Calculated properties

Crystal  Symmetry  Functional  Result
BaRh2IrGa4  R-3m, rhombohedral  r²SCAN  CIELAB lightness L* 75; CIELAB a* -5; CIE 1976 b* coordinate 8; CIELAB chroma C* 9
NbNi6Sb  Pmm2, orthorhombic  r²SCAN  E_f -0.1 eV atom⁻¹